Simulation summary

We ran HSE06 ΔSCF on r2SCAN+rVV10 geometries on a surface Zr atom (bonded to 6 O, and to Cl of the adsorbate; 1.1 Å below the adsorbate-free surface's top heavy atom; one of 2 alike) beside intact adsorbed SiHCl3 on bare monoclinic ZrO2(-111) (coverage 0.75 per nm²) (remark: its lab check passed, but had no case like this; its calibration, in a metal, may not carry over; at best metastable, as a reacted form is lower; less sure for a transition metal in a compound) and found that its BE(Zr 3d5/2) relative to E$_{vac}$ of the surface prior to adsorption (single-line experimental calibration) is 186.88 eV.